According to r2SCAN, Pt2In (P63/mmc) (+1% biaxial strain in the (0001) plane) has a lattice constant a of 4.593 Å, a c-axis length of 5.628 Å, a mass per unit volume of 16.31 g/cc, an average distance from each atom to its closest neighbor of 2.706 Å, a shortest Pt nearest-neighbour distance of 2.652 Å and a largest Pt–ligand distance in the first coordination shell of 3.002 Å.